Computed values

With PET-OMAD-S (machine-learned potential), we obtain for MgCd₂Sn in P4/mmm, no. 123 (remark: without LO-TO splitting) a highest zone-center phonon frequency of 189 cm-1.